First-principles data

S8 Sn1 Ti3, atomically thin sheet, fixed Zr3SnS8 cell by WC → computed Eg 0.0 eV
Hf1 S2 Se2 Sn1 (Cm, #8), +1.6% (001) biaxial strain by r²SCAN → computed Eg 0.2 eV
Ir2 Ni1 Pt1 Si4 (Amm2, #38) by PBE → computed Eg 0.0 eV
Cs1 H6 K1 O6 Sn1 (R3, #146), +3% (0001) biaxial strain by HSE06@PBE → computed Eg 5.4 eV
Mo4S5Se3 (P3m1), +2% biaxial strain in the (0001) plane, other dimensions held by GFN1-xTB (tight binding) (remark: doubtful: it relaxed to a cell whose proportions differ from the given one's by over 8%) → computed Eg 0.1 eV
Ge1 Hf1 O6 Si1 (P2, #3) by LDA → computed Eg 4.3 eV
defect chalcopyrite CdAl2Te4 (I-4), -2% uniaxial strain along [100] by PBE0@PBE → computed Eg 3.0 eV
HfMoN2 (P-6m2), +1.6% uniaxial strain along [1-100] by PBEsol → computed Eg 0.0 eV